We ran r²SCAN+rVV10 with HSE06 band edges on the HfO<sub>2</sub>(001) [Pbca]/rhombohedral Al<sub>2</sub>O<sub>3</sub>(01-12) interface and found that its valence-band edge of the film above that of the substrate is 0.210 eV and its conduction-band edge of the film above that of the substrate is -1.98 eV.
We ran r²SCAN+rVV10 with HSE06 band edges on the tetragonal BaWO<sub>4</sub>(101)/rhombohedral Sb<sub>2</sub>Te<sub>3</sub>(0001) interface and found that its valence-band edge of the film above that of the substrate is -2.37 eV and its conduction-band edge of the film above that of the substrate is 3.64 eV.
When the tetragonal SnO<sub>2</sub>(100)/orthorhombic LaScO<sub>3</sub>(100) interface is calculated with r²SCAN+rVV10 with HSE06 band edges, the valence-band edge of the film above that of the substrate is -0.620 eV and the conduction-band edge of the film above that of the substrate is -3.61 eV.
When the orthorhombic In<sub>4</sub>Se<sub>3</sub>(010)/defect chalcopyrite ZnAl<sub>2</sub>Te<sub>4</sub>(100) interface, coincidence cell 2 is calculated with r²SCAN+rVV10 with HSE06 band edges, the valence-band edge of the film above that of the substrate is 0.940 eV and the conduction-band edge of the film above that of the substrate is -0.633 eV.